Computed values

## α-cristobalite SiO2(101) surface with a single-silanol density of 4.9 nm⁻², reaction O-AlMe2* → O-Al(CH2)* + CH4 (hydrogen transfer between ligands; following O-H* + AlMe3 → O-AlMe2* + CH4; the grafted Al is bonded to one O and one OH of the surface), 1.63 nm² slab cell
transition-state theory on HSE06-D3(BJ)//r²SCAN+rVV10 results
remark: not checked against measurements; a lower path may exist
common logarithm of the reaction rate constant over the barrier (s⁻¹) at T = 100 °C: -28.4
common logarithm of the reaction rate constant over the barrier (s⁻¹) at T = 200 °C: -19.6
common logarithm of the reaction rate constant over the barrier (s⁻¹) at T = 300 °C: -13.9
common logarithm of the reaction rate constant over the barrier (s⁻¹) at T = 400 °C: -9.8

## Mo(CO)4 + H channel of gas-phase MoH(CO)4 dissociation
ωB97M-V//ωB97X-D3(BJ) results
remark: not checked against measurements
bond dissociation energy at 0 K: 1.79 eV

## the gas-phase reaction SiCl3(CH2CH2CH3) + Si(NH2)(OSiH3)3 → Si(OSiH3)3(NHSiCl2(CH2CH2CH3)) + HCl, second reactant: a molecular model of an amino group on oxide; surface modeled: silicon oxynitride
PBE0-D3(BJ)//ωB97X-D3(BJ) results
remark: not checked against measurements
heat of reaction ΔH at 298 K: 5.1 kJ mol⁻¹

## In-doped wurtzite Al0.67Sc0.33N with In on 4.17% of cation sites, fully relaxed, single Al30Sc16In2N48 SQS
HSE06 results
basal-plane static dielectric constant at fixed strain: 9.35
clamped static relative permittivity along the c axis: 12.82

## Ga dangling bond back-bonded to three N atoms near the interface of SiO2 on the polar faces of Al0.25Ga0.75N, 0.6 Å into the Al0.25Ga0.75N from interface 1, the metal face, (0001), of Al0.25Ga0.75N against SiO2, total charge 0, reaction: Ga• + H2 → Ga-H + H
r2SCAN results
remark: one path at one site in one model; the H2 is bound to the site; the released atom ends up bonded, not free; not checked against measurements
forward reaction barrier: 1.00 eV
activation energy of the reverse reaction: 0.81 eV
reaction energy, ΔE: 0.19 eV

## gas-phase reaction Hf(CH3)2Cp2 + SiF(OH)(OSiH3)2 → Hf(OSiF(OSiH3)2)(CH3)2Cp + CpH, second reactant: a molecular model of a silanol beside a fluoride; surface modeled: silica
transition-state theory with Eckart tunneling on PW6B95-D3(BJ)//ωB97X-D3(BJ) results
remark: not checked against measurements; part of the path wasn't followed, so the barrier may be higher
log10 of the high-pressure-limit rate constant (cm³ molecule⁻¹ s⁻¹) at 100 °C: -25.5
log10 of the high-pressure-limit rate constant (cm³ molecule⁻¹ s⁻¹) at 200 °C: -23.8
log10 of the high-pressure-limit rate constant (cm³ molecule⁻¹ s⁻¹) at 300 °C: -22.7
log10 of the high-pressure-limit rate constant (cm³ molecule⁻¹ s⁻¹) at 400 °C: -21.8

## SiO2/strained-Si0.75Ge0.25(001) (in-plane lattice constant of Si), O vacancy (charge 0; 0.7 Å into the amorphous SiO2 from the interface; nearest its centre are Si at 1.3 Å, Si at 1.4 Å and O at 2.4 Å) in a stack
PBEsol on HSE06 geometries results
remark: atoms' shifts narrowly missed their lab check; one small model of the interface; the alloy is an ordered stand-in
initial-state Si 2p binding energy shift due to the defect, for a single atom 1.3 Å from the defect centre: 0.01 eV
initial-state Si 2p binding energy shift due to the defect, for a single atom 1.4 Å from the defect centre: -0.07 eV
initial-state O 1s binding energy shift due to the defect, for a single atom 2.4 Å from the defect centre: 0.07 eV
initial-state O 1s binding energy shift due to the defect, for a single atom 2.5 Å from the defect centre: -0.01 eV
defect-induced initial-state O 1s binding-energy shift averaged over 2 atoms 2.6 Å from the defect center: 0.04 eV
initial-state Si 2p binding energy shift due to the defect, for a single atom 3.1 Å from the defect centre: 0.15 eV

## iPrOH adsorbed on bare β-Mo2N(001), coverage 0.69 per nm², intact
r²SCAN+rVV10 results
remark: the surface is metastable, as it has a lower form
surface preparation energy (distortion to the adsorption geometry): 0.07 eV
deformation energy of the adsorbate: 0.05 eV
interaction energy between the deformed adsorbate and the deformed surface: -1.32 eV
nonlocal dispersion contribution to the adsorption energy: -0.40 eV

## H2(a) → 2 H(a), Ti5Si3(0001), Si/Ti termination
harmonic transition-state theory on RPBE//rev-vdW-DF2 results
remark: the program warned about an electronic state; its magnetic state may differ from rev-vdW-DF2's; the saddle is mainly another motion than the bond's breaking
log10 of the forward rate constant in s⁻¹ at 200 °C: 11.4
log10 of the forward rate constant in s⁻¹ at 300 °C: 11.6
log10 of the forward rate constant in s⁻¹ at 400 °C: 11.7

## VAl3 (I4/mmm), (211) surface, outer planes as cut: Al/Al/V/Al at depths of 0.0/0.4/0.8/1.2 Å, axes: 3.8 × 3.8 × 8.3 Å
r²SCAN+rVV10//rev-vdW-DF2 results
remark: not checked against measurements
workfunction: 4.59 eV

## reduced-density amorphous InGaZnO4 (ρ = 5.53 g cm⁻³), In atom (neighbours O at 2.10, 2.11 and 2.11 Å; nearest metal Zn at 2.74 Å; 2.06 Å from the defect) with the most spin in its sphere at an O vacancy holding one H (charge 0; as H on metal; the missing O was bonded to 2 In, 1 Ga and 1 Zn; nearest metals Zn at 1.6 Å, In at 2.1 Å, In at 2.7 Å, Ga at 3.2 Å and Zn at 3.5 Å)
r2SCAN results
remark: not checked against measurements; a learned potential made the glass; this method's Ga and In couplings were 30 to 70% too small in two measured radicals; the isotropic part lacks core polarization; this form is never the stable one in HSE06
¹¹⁵In isotropic hyperfine coupling constant: 4945 MHz
smallest-magnitude principal value of the ¹¹⁵In hyperfine tensor: 4847 MHz
principal ¹¹⁵In hyperfine coupling constant of intermediate magnitude: 4850 MHz
principal ¹¹⁵In hyperfine coupling constant of greatest magnitude: 5138 MHz

## Ru at the Σ11 STGB (boundary plane (113), tilt axis [1-10]) in fcc Ir, substitutional at Ir site, 2.72 solute atoms/nm²
LAK + Landauer transport results
remark: the same calculation in r2SCAN missed its lab check on pure metals' clean boundaries; the solute hardly binds there; the solute's site lies off the boundary plane; may not be converged
solute contribution to the specific grain boundary resistance: 0.014 fΩ m²
specific resistance: 0.312 fΩ m²
mean electron reflectivity: 38.5 %
Landauer–Büttiker conductance per unit area: 1.233 ×10¹⁵ S/m²

## clean (110) facet of rutile-structured TiO2, etch step COF2(g) → COF (on 1 O) + F (on 1 Ti) (COF2 breaking its C-F bond), lateral cell area of 1.15 nm²
ωB97M-V//r²SCAN+rVV10 results
remark: not checked against measurements; sensitive to the slab's thickness
adsorption energy of the unreacted molecule (negative = exothermic): -0.74 eV
ΔE_rxn (separated reactants → product): -1.89 eV

## gaseous TeO2F2⁺, doublet, cation of: difluorodioxotellurium
ωB97X-D3(BJ) results
charge on the Te atom from Hirshfeld population analysis (HPA): 1.22 e
lowest net atomic charge on O from Hirshfeld population analysis: -0.17 e
most positive Hirshfeld charge on a single O atom: 0.05 e
Hirshfeld net atomic charge on each fluorine: -0.05 e
spin population (Hirshfeld) of the tellurium atom: 0.04
minimum Hirshfeld spin population on any O atom: 0.01

## hydrolytic Ti–N bond cleavage with H3O⁺ in acidic aqueous solution (oxidised titanium nitride surface modelled as a Ti(OH)3-NHTi(OH)3 cluster), 3 more waters included explicitly, 1 mol dm⁻³ etchant, proceeds by hydrolysis
B3LYP-D4/C-PCM results
remark: this method missed its lab check; the metal has fewer neighbors than in many solids, so may react far more easily than its film; the metal may hold too few waters; ωB97M-V's barriers on metals are below measured ones; forms with a further bridge, which can be much lower, were left out
free-energy increase ΔG at 25 °C between the two states identified by ωB97M-V as setting the barrier: 24.6 kJ mol⁻¹

## the gas-phase ligand exchange Ir(acac)(CO)2 + AlH(CH3)2 → IrH(CO)2 + Al(acac)(CH3)2, acac: acetylacetonate
PBE0-D3(BJ)//ωB97X-D3(BJ) results
remark: not checked against measurements
heat of reaction ΔH at 298 K: -72.3 kJ mol⁻¹

## O-site N in amorphous In-Zn mixed oxide ([In]:[Zn] = 1:5), at the oxygen site bound to zinc at 2.08 and 2.08 Å and to indium at 2.20 and 2.31 Å prior to defect formation
HSE06 (relaxed in HSE06) results
remark: a learned potential made the glass; not checked against measurements, and a related check on crystals missed; the RPA puts such levels lower in energy; one site in one model
E_CBM - E(+1/-1): 0.75 eV

## Cu/ZrN/Cu via interface, fcc Cu(111) on both sides, with 4 atomic planes of rock-salt ZrN(001), stacked bottom to top, 15:8:15 surface unit cells, max. strain 1.7%, parallel close-packed directions, aligned electrodes
r²SCAN + Landauer transport results
remark: this method missed its lab check on sharp joins of pure metals; an idealized interface
specific resistance: 3.29 fΩ m²
mean electron reflectivity: 78.6 %
Landauer–Büttiker conductance per unit area: 0.2389 ×10¹⁵ S/m²

## hydroxylated monoclinic ZrO2(-111), with 4.5 bridging OH per nm², reaction BuSH → SBu* + H* (by S-H scission; BuSH = butanethiol), 1.33 nm² cell
optB88-vdW//r²SCAN+rVV10 results
remark: r2SCAN+rVV10 missed its lab check on barriers; includes a rearrangement of the surface
ETS − EIS, with the adsorbed state as initial state (IS): 0.22 eV

## reaction Ni(CO)(PH3)(g) → Ni(CO)(g) + PH3(g)
ωB97M-V//ωB97X-D3(BJ) results
remark: not checked against measurements
bond dissociation energy at 0 K: 1.42 eV

## 6-atom Rh cluster on the bare TaC(100) surface, energetically preferred flat adsorption geometry
r²SCAN+rVV10 results
shortest intracluster Rh–Rh distance: 2.78 Å
shortest distance to a surface C atom: 1.92 Å
total Bader charge of the cluster: -1.98 e
cluster-projected net spin moment, Hirshfeld scheme: 0.0 μB
binding energy of the cluster to the surface, relative to the free cluster in the same frozen geometry (positive if bound): 21.03 eV

## SiPh(OMe)3 adsorbed on bare Cu2O(111), molecularly adsorbed at 0.81 per nm²
RPBE-D3//r²SCAN+rVV10 results
remark: not checked against measurements; the surface is metastable, as it has a lower form
Ead (negative values indicate attraction to the surface): -2.21 eV

## bare Ru(0001) slab, reaction CoCp(CO)2 → C7H4CoO2* + H* (by C-H scission; CoCp(CO)2 = dicarbonyl(cyclopentadienyl)cobalt) at a full inhibitor layer of (dimethylamino)trimethylsilane (bound by SiMe3(NMe2) → SiC5H14N* + ½ H2; 1.9 per nm²), 1.57 nm² slab cell, gas phase at 10 Pa
transition-state theory on r²SCAN+rVV10 results
remark: not checked against measurements; from a constrained structure, not a true saddle; the inhibitors move aside, over an unknown barrier; the rate leaves out the wait in a deeper state, so may be far too fast; the top may be a constrained point on the way into the layer; with estimated vibrations
log10 of the net rate per site in s⁻¹ at 150 °C, ignoring competing reactions: -5.6
log10 of the net rate per site in s⁻¹ at 250 °C, ignoring competing reactions: -4.8
log10 of the net rate per site in s⁻¹ at 350 °C, ignoring competing reactions: -4.2

## IrAl(110)/Pca2_1-ZrO2(001)/IrAl(110) heterostructure under short-circuit boundary conditions, single-domain film of 8 cation layers, sharp interfaces, IrAl (CsCl structure) strained to the film lattice, P relative to cubic fluorite
RPBE on r²SCAN+rVV10 geometries results
remark: not checked against measurements; sensitive to the k-mesh
out-of-plane electric field E_film (negative if opposed to the polarization P): 0.7 MV/cm

## hydrogenated amorphous SiCN with 21 atomic percent hydrogen (simulated as Si46N32C26H28), reaction Si-C + HF → Si-F + H-C of one molecule with one Si-C bond, bond with min. ETS among those tested
r²SCAN on r²SCAN+rVV10 geometries results
remark: barely checked against measurements; the glass is a bond-switching model; this glass's gap and easiest reactions may be those of defects; probably about 0.2 eV too low, to judge by coupled cluster on molecules
activation energy Ea from the lowest-energy pre-reaction state at the bond: 0.29 eV

## amorphous In-Ga-Zn-O (In:Ga:Zn = 2:2:1), O atom (bonded to 2 In, 1 Ga and 1 Zn; 3.96 Å from the defect) at interstitial H (charge -1; as H on metal; nearest metals Ga at 1.7 Å, Zn at 1.8 Å, Zn at 2.7 Å, Ga at 3.0 Å and Ga at 3.1 Å)
r2SCAN results
remark: such values missed their lab check; a learned potential made the glass; usually not the lowest form at this charge
¹⁷O quadrupolar coupling constant C_Q: 1.40 MHz
electric-field-gradient (EFG) asymmetry η: 0.71

## bimolecular gas-phase addition step BCl3 + MoO2Cl2 → MoO(BCl2O)Cl3
r²SCAN-D4//ωB97X-D3(BJ) results
remark: not checked against measurements
heat of reaction ΔH at 298 K: -53.6 kJ mol⁻¹

## gaseous CF3CH=CF2, name: 1,1,3,3,3-pentafluoropropene
ωB97M-V//ωB97X-D3(BJ) results
C 2p character of the excess-electron orbital in the relaxed anion: 68 %
F 2p character of the excess-electron orbital in the relaxed anion: 13 %
C 2s character of the excess-electron orbital in the relaxed anion: 11 %
portion of the geometry-optimised anion's extra-electron orbital falling outside the shells occupied in the free atoms: 8 %
r_rms of the extra electron's orbital in the relaxed anion: 1.7 Å

## neutral complex [Mn(OH)2(H2O)3] in water, distorted trigonal bipyramidal, sextet
ωB97M-V/SMD//B3LYP-D4 with no outer waters results
net atomic charge of manganese from intrinsic atomic orbitals: 1.41 e
IAO group charge averaged over the hydroxide ligands: -0.80 e
average H2O ligand charge (IAO): 0.07 e
maximum hydrogen IAO charge: 0.430 e
spin population on Mn: 4.78

## 2×1-reconstructed Si(100) with both atoms of each dimer terminated by one H apiece, reaction Si-H* + aniline → Si-NHPh* + H2, 1.18 nm² slab cell, gas phase at 10 Pa
transition-state theory on ωB97M-V//r²SCAN+rVV10 results
remark: r2SCAN+rVV10 missed its lab check on sticking probabilities; a lower path may exist; with estimated vibrations
log10 of the rate constant from the adsorbed state in s⁻¹ at 250 °C: -5.6

## polar orthorhombic (Pca21) ZrO2 with Se on 6.25% of the anion sites, stress-free, Zr32O60Se4 cell
r²SCAN+rVV10 results
effective coordination number of Zr: 6.3
average length of bonds to Zr: 2.156 Å
effective coordination number of O: 3.3
average length of bonds to O: 2.152 Å
effective coordination number of Se: 4.4
average length of bonds to Se: 2.684 Å

## tetragonal (P42/nmc) ZrO2 with S on 6.25% of the anion sites, fully relaxed Zr32O60S4 supercell
LDA results
remark: the same calculation in r2SCAN+rVV10 missed its lab check; the tetragonal cell is distorted, and is tetragonal only on average
average clamped static dielectric constant: 32.1
lowest principal clamped static permittivity ε^S: 22.0
intermediate principal value of the clamped static dielectric tensor: 35.1
largest principal static dielectric constant at fixed strain: 39.2